Simulation summary

H substituting for O in an orthorhombic Hf0.5Zr0.5O2 stack between TiN(111) electrodes with 5.6 nm⁻² excess O, interface #1, 1.9 Å from the electrode's outermost atomic layer, first shell of 2 Hf and 3 Ti, 6.3×10¹³/cm² / r²SCAN (remark: one site in one model; the oxide holds a little charge at the Fermi level; only its sign was checked against measurements) / electron barrier shift (positive for an increase in effective work function) 0.12 eV
Ru(0001) with a quarter monolayer of atomic oxygen adsorbed at hcp hollows in a (2×2) arrangement, surface Ru atom (bonded to H and 9 Ru, and to Si of the adsorbate; 1.1 Å below the adsorbate-free surface's top heavy atom) beside reacted SiH2(NMe2)2 (split into C4H12N2Si (on O and Ru) and 2 × H (on Ru)), adsorbate coverage of 0.99 per nm² / r²SCAN on r²SCAN+rVV10 geometries (remark: other products may be lower) / ground-state Bader charge of Ru -0.19 e / final-state partial charge on Ru from Bader analysis, including the charge of the core hole -0.47 e
SOCl2 adsorption on OH- and H-covered Si(100)-2×1, one OH and one H per dimer, all OH on the same side of the row, coverage 0.85 per nm², reacted: split into SCl2 (unbound) and O (on Si), 1 S-O bond opened / r²SCAN+rVV10 (remark: not checked against measurements; other products may be lower) / reaction energy for chemisorption from the gas, with reaction at the surface (negative = exothermic) -2.73 eV
unpassivated Ir(111) surface, reaction NH3 → NH2* + H* (dissociative adsorption), surface cell area 1.02 nm² / transition-state theory on r²SCAN+rVV10 (remark: this method missed its lab check on barriers) / log10 r (r in s⁻¹ per free site), from the gas phase at 1 Torr and 400 °C 3.0 / log10 of the rate constant in s⁻¹ from the adsorbed state at 100 °C -3.9 / log10 of the rate constant in s⁻¹ from the adsorbed state at 200 °C -0.4 / log10 of the rate constant in s⁻¹ from the adsorbed state at 300 °C 1.9 / log10 of the rate constant in s⁻¹ from the adsorbed state at 400 °C 3.5
wurtzite ZnO (space group P63mc), Bi on Zn's site, charge +1, no free-carrier scattering, 1e20 defects/cm³, averaged over directions / HSE06 (partly with r²SCAN force constants) + T-matrix and Boltzmann transport (remark: the same calculation in r2SCAN missed its lab check on dopants that give free carriers; the defect's scattering is probably a little low) / 200 K lattice thermal conductivity 32.7 W/(m K) / 400 K lattice thermal conductivity 19.6 W/(m K) / 600 K lattice thermal conductivity 13.7 W/(m K)
amorphous phase of InGaZnO4 (270 K/ps quench), Zn atom (bonded to 5 O; to 3 O without the defect; 2.26 Å from the defect) at an O vacancy holding one H (charge +1; as H on metal; the missing O was bonded to 1 In and 3 Zn; nearest metals Zn at 1.9 Å, Zn at 2.3 Å, In at 2.6 Å, Zn at 2.9 Å and Ga at 3.2 Å) / r²SCAN (remark: such values missed their lab check; a learned potential made the glass; includes a lasting rearrangement of the glass) / C_Q(⁶⁷Zn) 28.1 MHz / electric-field-gradient (EFG) asymmetry η 0.57
adsorbed SiCl4 on Mo(321) / detailed balance with unit sticking on rev-vdW-DF2 (remark: this method missed its lab check on binding energies; some starts fell apart, so it may be short-lived) / log10 of the rate constant for desorption in s⁻¹ at 200 °C 7.9 / log10 of the rate constant for desorption in s⁻¹ at 300 °C 9.1 / log10 of the rate constant for desorption in s⁻¹ at 400 °C 10.0
oxygen vacancy (V_O) in amorphous gallium zinc oxide with Ga:Zn = 1:1, 162-atom model no. 7 / HISS + transition-state theory with r²SCAN prefactors (remark: a learned potential made the glass; not checked against measurements) / log10(D [cm²/s]) (q = +2, T = 100 °C) -27.9 / log10(D [cm²/s]) (q = +2, T = 200 °C) -22.1 / log10(D [cm²/s]) (q = +2, T = 300 °C) -18.4 / log10(D [cm²/s]) (q = +2, T = 400 °C) -15.8
[Co(CH2N5)(OH)(H2O)3] in aqueous solution, trigonal bipyramidal, quartet, ligand bound by 1 ring N; ligand, in any protonation state: 5-aminotetrazolate / ωB97M-V/SMD//B3LYP-D4 with no outer waters / E(HOMO) -9.338 eV / lowest unoccupied MO energy (orbital may be spatially diffuse) 0.670 eV / gas-to-solution transfer energy (continuum solvent model) -157.5 kJ mol⁻¹ / dipole moment 8.03 D
an isolated pair of neutral He and Ti atoms, lowest electronic state found, relative to the separate atoms / scalar-relativistic CCSD(T) (remark: not checked against measurements) / interatomic potential energy U(r) at r = 0.25 Å 717.3 eV / interatomic potential energy U(r) at r = 0.3 Å 486.3 eV / interatomic potential energy U(r) at r = 0.35 Å 337.6 eV / interatomic potential energy U(r) at r = 0.4 Å 239.6 eV / interatomic potential energy U(r) at r = 0.45 Å 174.2 eV / interatomic potential energy U(r) at r = 0.5 Å 129.7 eV
gas-phase dissociation SiH2(py) → SiH2 + pyridine, py: pyridine / PBE0-D3(BJ)//ωB97X-D3(BJ) (remark: not checked against measurements) / BDE(0 K) 1.45 eV
CaCu5-type LaCu5 (space group P6/mmm), r2SCAN-relaxed structure / r²SCAN / specific Sharvin conductance, (0001) plane 0.915 ×10¹⁵ S/m² / specific Sharvin conductance, (10-10) plane 0.587 ×10¹⁵ S/m² / specific Sharvin conductance, (11-20) plane 0.599 ×10¹⁵ S/m² / specific Sharvin conductance, (10-11) plane 0.842 ×10¹⁵ S/m²
the gas-phase reaction Al(nPr)3 → AlH(nPr)2 + propene / transition-state theory on ωB97M(2)//PBE0-D3(BJ) (remark: not checked against measurements) / log10 k_uni (s⁻¹) in the high-pressure limit at 200 °C -0.2 / log10 k_uni (s⁻¹) in the high-pressure limit at 300 °C 2.2 / log10 k_uni (s⁻¹) in the high-pressure limit at 400 °C 3.9
amorphous Ta2O5 surface with an OH density of 4.7 nm⁻², reaction [C2H5O]* + Hf(NMe2)4 → NMe2* + [C2H5O]Hf(NMe2)3 (Hf(NMe2)4 = tetrakis(dimethylamido)hafnium) at a full inhibitor layer of ethanol (bound by EtOH + OH* → C2H5O* + H2O; 4.7 per nm²), 1.27 nm² surface unit cell / optB88-vdW//r²SCAN+rVV10 (remark: not checked against measurements; one patch of a glass that a learned potential made; the slab has a lower form) / energy of the separated products relative to the separated reactants -0.22 eV
magnesium monoxide, Sn_Mg, +2 charge state, excluding phonon scattering by free carriers / PBEsol (partly with r²SCAN force constants) + T-matrix and Boltzmann transport (remark: the same calculation in r2SCAN missed its lab check on dopants that give free carriers; the defect's scattering is probably a little low) / defect concentration for a 10% reduction in lattice thermal conductivity at 300 K 2.1e+19 per cm³ / defect concentration for a 50% reduction in lattice thermal conductivity at 300 K 3.1e+20 per cm³
SiHCl3 adsorbed on α-cristobalite SiO2(101) with 4.9 single silanols per nm², coverage 0.61 per nm², intact / RPBE-D3//r²SCAN+rVV10 (remark: the same calculation in r2SCAN+rVV10 missed its lab check) / adsorption energy (negative if bound) -0.38 eV
alpha-aluminum(III) oxide (space group R-3c), Li_Al, charge state -2, free-carrier scattering neglected, defect concentration 1 × 10²⁰ cm⁻³, directionally averaged / HSE06 (partly with r²SCAN force constants) + T-matrix and Boltzmann transport (remark: the same calculation in r2SCAN missed its lab check on dopants that give free carriers) / LTC at 300 K with the defect modelled solely by its mass difference ΔM 36.3 W/(m K)
amorphous In-Ga-O with In:Ga = 1:2, O atom (bonded to 1 In and 2 Ga; 3.22 Å from the defect) (the higher in coupling of 2 such) at an O vacancy holding one H (charge +1; as H on metal; the missing O was bonded to 1 In and 2 Ga; nearest metals Ga at 1.9 Å, Ga at 2.0 Å, In at 2.3 Å, In at 3.3 Å and Ga at 3.5 Å) / r²SCAN (remark: such values missed their lab check; a learned potential made the glass) / nuclear quadrupole coupling constant C_Q of ¹⁷O 4.58 MHz / electric-field-gradient (EFG) asymmetry η 0.73
dissociative attachment of a free electron to WOBr (gas phase, products WO⁻ and Br) / B2GP-PLYP-D3(BJ)//ωB97X-D3(BJ) (remark: not checked against measurements) / thermodynamic threshold energy at 0 K 3.04 eV
Ge (space group Fd-3m), recoiling Ge atom, bonded to 4 Ge, 144-atom cell at 0 K, kicked along [-1 -0.48 0.9], 16° from pointing at a bonded neighbour, on a line that passes 0.7 Å from the Ge atom 2.4 Å ahead, one trajectory after a recoil of 13.1 eV / r²SCAN molecular dynamics / number of surviving Ge vacancies 1 / number of displaced atoms remaining (interstitial, off-site or antisite) 1 / number of same-species replacements 1 / final displacement of the primary knock-on atom 2.0 Å
a free-standing (110) film of 8 cation layers cut from cubic (Fm-3m) HfO2, with 3 H2O taken up on each face per 36 Å² cell / r²SCAN on r²SCAN+rVV10 geometries (remark: not checked against measurements; the film left that phase as it relaxed, and what it became depends on the search) / slab energy in excess of the bulk crystal and free H2O at 0 K, divided by the total area of both surfaces -0.871 J/m² / ΔE vs. bulk m-phase (P21/c) and free H2O at 0 K -10.9 meV per cation
reaction of adsorbed NH3 with adsorbed F to form adsorbed NH2 and adsorbed HF on the Al-terminated (100) facet of RuAl / RPBE//rev-vdW-DF2 (remark: not checked against measurements) / energy change of the surface reaction, each species adsorbed on its own 1.53 eV
SiH3Br* → SiH2Br* + H* on the Si-terminated (10-11) surface of hexagonal MoSi2 / optB88-vdW//rev-vdW-DF2 (remark: not checked against measurements) / energy change of the surface reaction, each species adsorbed on its own -0.70 eV
anatase TiO2 with 2 P for Ti and 2 N for O in 8 formula units, lowest arrangement found, stress-free, space group P21 / r²SCAN+rVV10 (remark: not checked against measurements) / relative contribution of N orbitals to the VB edge 0.63 / relative contribution of O orbitals to the VB edge 0.33 / Ti weight at the conduction band minimum (CBM) 0.97
cyclo[CH2CH2CH2CH2CH2CH2CH2CH] adsorbate on the Si-terminated PtSi(011) facet (axes b < a < c) / rev-vdW-DF2 (remark: this method missed its lab check) / E_f (vs. CH4(g), H2(g)) 4.54 eV
NH2/NH-terminated amorphous Si3N4 (4.3 NH2/nm², 4.3 NH/nm²), reaction hexyne → C6H10* (in which the surface's Si-N bond parts; hexyne = 3-hexyne), surface cell area 1.16 nm², p = 10 Pa / transition-state theory on ωB97M-V//r²SCAN+rVV10 (remark: r2SCAN+rVV10 missed its lab check on sticking probabilities; its edge-sharing tetrahedra may be unusually reactive; one patch of a glass that a learned potential made; the adsorbed and transition states count from slightly different forms of the surface; the reference surface relaxed to a lower form; the slab has a lower form; the surface rearranged as it relaxed; with estimated vibrations) / lg(r_net / s⁻¹) per site, competing pathways excluded, T = 150 °C -18.3 / lg(r_net / s⁻¹) per site, competing pathways excluded, T = 250 °C -15.0 / lg(r_net / s⁻¹) per site, competing pathways excluded, T = 350 °C -12.8 / lg(r_net / s⁻¹) per site, competing pathways excluded, T = 450 °C -11.2
monoclinic zirconium(IV) oxide (space group P2_1/c), F_O, q = 0, S = 1/2, 3-fold coordinated O site with a mean Zr–O distance of 2.09 Å, approximate C1 symmetry / PBEsol on HSE06 geometries / N↑ − N↓ summed over all F atoms 0.01 electrons / N↑ − N↓ summed over all O atoms 0.30 electrons / N↑ − N↓ summed over all Zr atoms 0.69 electrons
the gas-phase dissociative electron attachment e⁻ + MoO2(OH) → MoO2⁻ + OH / ωB97M-V//ωB97X-D3(BJ) (remark: not checked against measurements) / thermodynamic threshold energy at 0 K 2.77 eV
Ba3Al2Sn2 (space group Immm), r2SCAN structure, axes a < b < c / LAK + Boltzmann transport with a constant mean free path (remark: not checked against measurements) / transverse orbital magnetoresistance Δρ/ρ at Bλ = 100 T nm (averaged over three axes) 0.91 % / transverse orbital magnetoresistance Δρ/ρ at Bλ = 1000 T nm (averaged over three axes) 44 % / orbital LMR at B × MFP = 100 T nm (mean of three axes) 0.22 % / orbital LMR at B × MFP = 1000 T nm (mean of three axes) 6.6 %
non-crystalline In–Ga–Zn oxide with [In]:[Ga]:[Zn] = 4:2:3, In atom (bonded to 5 O; 3.92 Å from the defect) at an O vacancy holding one H (charge -1; as H on metal; the missing O was bonded to 1 In, 1 Ga and 1 Zn; nearest metals Ga at 1.4 Å, In at 1.8 Å, Zn at 2.2 Å, In at 3.2 Å and Zn at 3.3 Å) / r²SCAN (remark: such values missed their lab check, which had only other elements; a learned potential made the glass; it may ionize in a larger cell; metals trap two of the electrons, and in HSE06 such forms are almost never as stable as charge +1) / C_Q(¹¹⁵In) -187 MHz / electric-field-gradient (EFG) asymmetry η 0.69
the gas-phase reaction Ca(OEt)2 → Ca(OH)(OEt) + C2H4 / ωB97M(2)//PBE0-D3(BJ) (remark: not checked against measurements) / ΔH‡_298K for a single step 264.9 kJ mol⁻¹
substitutional defect Ti_Te in an unsupported 2H-MoTe2 sheet one monolayer thick / HSE06 (remark: such values missed their lab check) / (+/0) charge transition level above the VBM 0.11 eV / (+/0) charge transition level below the CBM 1.46 eV / ε(+1/0) − E_vac -5.10 eV